* vanadium aluminum carbide MAX phase: r²SCAN CIE L* 73, CIELAB a* -3, CIELAB b* -4, CIELAB chroma 5